| compound | symmetry | case | functional | remark | lattice thermal conductivity at 200 K [W/(m K)] | lattice thermal conductivity at 400 K [W/(m K)] | lattice thermal conductivity at 600 K [W/(m K)] |
|---|---|---|---|---|---|---|---|
| AlAs | - | substitutional Li on the Al site, net charge -2 per defect, number density 1 x 10^20/cm^3, scattering by free charge carriers excluded | HSE06 (partly with r2SCAN force constants) + T-matrix and Boltzmann transport | the same calculation in r2SCAN missed its lab check on dopants that give free carriers; the defect's scattering is probably a little low; the change in the bonds probably reaches beyond the atoms calculated | 53.7 | 31.4 | 22.8 |
| sapphire (Al2O3) | - | substitutional Sn on the Al site, +1 charge state, 1 × 10²⁰ defects per cm³, excluding scattering by free carriers, isotropic average | r2SCAN + T-matrix and Boltzmann transport | this method missed its lab check on dopants that give free carriers; the defect's scattering is probably a little low | 47.6 | 21.8 | 14.9 |
| InP | - | substitutional As on the In site, net charge +2 per defect, number density 1 x 10^20/cm^3, scattering by free charge carriers excluded | HSE06 (partly with r2SCAN force constants) + T-matrix and Boltzmann transport | the same calculation in r2SCAN missed its lab check on dopants that give free carriers; the defect's scattering is probably a little low | 51.2 | 27.6 | 18.7 |
| 3C-CSi | F-43m | substitutional Zr on the Si site, neutral charge state, defect density 1×10²⁰ cm⁻³ | r2SCAN + T-matrix and Boltzmann transport | this method missed its lab check; may not be converged in the phonon mesh | 284 | 168 | 121 |
| AsIn | - | As vacancy, net charge +3 per defect, number density 1 x 10^20/cm^3, scattering by free charge carriers excluded | HSE06 (partly with r2SCAN force constants) + T-matrix and Boltzmann transport | the same calculation in r2SCAN missed its lab check on dopants that give free carriers; the defect's scattering is probably a little low; a lower structure may have been missed; this charge state may not be the stable one | 12.3 | 7.57 | 5.58 |
| MgO | - | substitutional As on the O site, charge 0, 1 unpaired e⁻, defect conc. 1E20/cm³ | HSE06 (partly with r2SCAN force constants) + T-matrix and Boltzmann transport | the same calculation in r2SCAN missed its lab check; leaves out scattering by the defect's spin or reorientation | 45.0 | 26.5 | 18.5 |
| zinc-blende BP | F-43m | La on B's site, neutral, La relaxed off the site, 1e20 defects/cm³ | r2SCAN + T-matrix and Boltzmann transport | this method missed its lab check; rough, as an atom is too loosely held to be harmonic | 106 | 81.3 | 66.8 |
| β-N4Si3 | - | substitutional In on the Si site, -1 charge state, 1 × 10²⁰ defects per cm³, excluding scattering by free carriers, isotropic average | PBEsol (partly with r2SCAN force constants) + T-matrix and Boltzmann transport | the same calculation in r2SCAN missed its lab check on dopants that give free carriers; the defect's scattering is probably a little low; may not be converged in the phonon mesh; this method makes the pure crystal's conductivity far too high | 68.3 | 44.1 | 33.2 |
| ZnInGaO4 | R3m | Sb on In's site, ordered model, charge +2, no free-carrier scattering, 1e20 defects/cm³, averaged over directions | HSE06 (partly with r2SCAN force constants) + T-matrix and Boltzmann transport | the same calculation in r2SCAN missed its lab check on dopants that give free carriers; the defect's scattering is probably a little low; the real, disordered material conducts heat much less well | 38.4 | 16.5 | 10.5 |
| BN | F-43m | H on N's site, charge -2, H relaxed off the site, like an interstitial beside a vacancy, no free-carrier scattering, 1e20 defects/cm³ | PBEsol (partly with r2SCAN force constants) + T-matrix and Boltzmann transport | the same calculation in r2SCAN missed its lab check on dopants that give free carriers; the defect's scattering is probably a little low; from a small supercell, whose images affect the defect strongly; rough, as a distortion around the defect is nearly unstable | 600 | 288 | 238 |
| rutile GeO2 | P4_2/mnm | substitutional Si on the Ge site, charge state 0, defect concentration 1×10²⁰ cm⁻³, orientational average | r2SCAN + T-matrix and Boltzmann transport | this method missed its lab check | 85.0 | 35.0 | 22.2 |
| rutile O2Sn | P4_2/mnm | substitutional Ge on the Sn site, charge state 0, defect concentration 1×10²⁰ cm⁻³, orientational average | HSE06 (partly with r2SCAN force constants) + T-matrix and Boltzmann transport | the same calculation in r2SCAN missed its lab check | 70.2 | 31.3 | 20.1 |
| OZn | - | O vacancy, charge state 0, defect concentration 1×10²⁰ cm⁻³, orientational average | r2SCAN + T-matrix and Boltzmann transport | this method missed its lab check; a lower structure may have been missed; this charge state may not be the stable one | 50.2 | 24.9 | 16.2 |
| bixbyite In2O3 | - | Fe at an interstitial site, defect density 1e20 cm-3, +3 charge state, 5 unpaired spins, electron-phonon scattering not included | r2SCAN + T-matrix and Boltzmann transport | this method missed its lab check on dopants that give free carriers; the defect's scattering is probably a little low; leaves out scattering by the defect's spin or reorientation | 8.73 | 5.58 | 4.32 |
| Ge | - | substitutional W atom, charge q = 0, 2S = 2, n_def = 1×10²⁰ cm⁻³ | PBEsol (partly with r2SCAN force constants) + T-matrix and Boltzmann transport | the same calculation in r2SCAN missed its lab check; leaves out scattering by the defect's spin or reorientation; from a small supercell, whose images affect the defect strongly; the host's gap nearly or wholly closes in this functional | 40.1 | 22.6 | 15.6 |
| GaN | - | substitutional Ag on the Ga site, -2 charge state, 1 × 10²⁰ defects per cm³, excluding scattering by free carriers, isotropic average | PBEsol (partly with r2SCAN force constants) + T-matrix and Boltzmann transport | the same calculation in r2SCAN missed its lab check on dopants that give free carriers; the defect's scattering is probably a little low | 124 | 70.9 | 52.3 |
| monoclinic HfO2 | P2_1/c | substitutional C on the O site, 3-fold O site, q = -2, 1e20 cm⁻³ defects, no phonon-carrier scattering, isotropic average | HSE06 (partly with r2SCAN force constants) + T-matrix and Boltzmann transport | the same calculation in r2SCAN missed its lab check on dopants that give free carriers; the defect's scattering is probably a little low; the host's anharmonic force constants fit less well than usual | 16.3 | 8.36 | 5.84 |
| AlN | - | H at an interstitial site, +1 charge state, 1 × 10²⁰ defects per cm³, excluding scattering by free carriers, isotropic average | HSE06 (partly with r2SCAN force constants) + T-matrix and Boltzmann transport | the same calculation in r2SCAN missed its lab check on dopants that give free carriers; the defect's scattering is probably a little low; rough, as an atom is too loosely held to be harmonic | 196 | 105 | 75.2 |
| cubic diamond (C) | - | Cl at an interstitial site, net charge +1 per defect, number density 1 x 10^20/cm^3, scattering by free charge carriers excluded | HSE06 (partly with r2SCAN force constants) + T-matrix and Boltzmann transport | the same calculation in r2SCAN missed its lab check on dopants that give free carriers; from a small supercell, whose images affect the defect strongly | 1070 | 469 | 398 |
| diamond cubic Si | Fd-3m | interstitial Ar, neutral, 1e20 defects/cm³ | r2SCAN + T-matrix and Boltzmann transport | this method missed its lab check | 132 | 66.4 | 46.0 |
| GaP | - | substitutional H on the P site, q = +2, H relaxed off-site, no electron–phonon scattering, defect density 1e20 cm⁻³ | r2SCAN + T-matrix and Boltzmann transport | this method missed its lab check on dopants that give free carriers; the defect's scattering is probably a little low; rough, as an atom is too loosely held to be harmonic | 33.0 | 19.6 | 14.5 |
| zinc-blende Ge0.5Si0.5 | - | substitutional Ca on the Si site, ordered structure, charge state -2, off-center Ca, free-carrier scattering neglected, defect concentration 1 × 10²⁰ cm⁻³ | PBEsol (partly with r2SCAN force constants) + T-matrix and Boltzmann transport | the same calculation in r2SCAN missed its lab check on dopants that give free carriers; from a small supercell, whose images affect the defect strongly; the real, disordered material conducts heat much less well; rough, as an atom is too loosely held to be harmonic | 40.2 | 24.0 | 18.3 |
| cubic AsB | - | substitutional F on the As site, defect charge -1, spin moment 1 μ_B, off-site F configuration, n_def = 1×10²⁰ cm⁻³, scattering by free carriers excluded | PBEsol (partly with r2SCAN force constants) + T-matrix and Boltzmann transport | the same calculation in r2SCAN missed its lab check on dopants that give free carriers; leaves out scattering by the defect's spin or reorientation | 125 | 79.0 | 63.6 |
| AlSb | F-43m | Ge on Sb's site, charge -1, no free-carrier scattering, 1e20 defects/cm³ | r2SCAN + T-matrix and Boltzmann transport | this method missed its lab check on dopants that give free carriers; the defect's scattering is probably a little low | 60.6 | 31.4 | 20.6 |